Computed values

When the (010) surface plane of AlBN2 [Cm] (5.3-Å-thick slab) is calculated with PBE, the electron affinity is 3.13 eV.
When the (100) surface plane of In3PAsSb [Imm2] (10.9-Å-thick slab) is calculated with PBEsol, the mean distance to the nearest neighbour is 2.618 Å, the distance between the film's outermost nuclei is 9.624 Å and the shortest distance between two atoms is 2.520 Å.
When Cd3MgZn2Te6 [P31m] is calculated with SevenNet-l3i5 (machine-learned potential), the shear modulus (Hill average) is 13.29 GPa, the Young's modulus (Hill average) is 35.63 GPa, the highest zone-centre vibration of the computed cell is 218.5 cm⁻¹, the energy of mixing from CdZnTe2 and CdMgTe2 in the P3m1 structure is -0.529 meV/atom, the Poisson's ratio (Hill average) is 0.340 and the longitudinal speed of sound in a polycrystal is 3.268 km/s.
We ran PBEsol on the (100) surface plane of NaZn2Ga2 [I4/mmm] (5.9-Å-thick slab) and found that its density of states within about 0.2 eV of the Fermi level is 0.413 states/eV per atom.
When a (010) film of CoB (about 11 Å thick, with Al for the outermost B) is calculated with PBE, the work function is 2.88 eV.
We ran MACE-MPA-0 (machine-learned potential) on V_Si× (site 9 of 11) in GeSi11 [P3m1] (36-atom simulation cell, Si-rich chemical potentials) and found that its formation energy is 2.80 eV.
We ran r2SCAN on Si_Ge× in ordered Si0.5Ge0.25Sn0.25 [P3m1] (36-atom host supercell) and found that its computed gap between filled and empty levels is 0.000 eV.
When the (010) surface plane of Hf2Nb3 [Fmmm] (7.4-Å-thick slab) is calculated with PBEsol, the density of states within about 0.2 eV of the Fermi level is 1.553 states/eV per atom.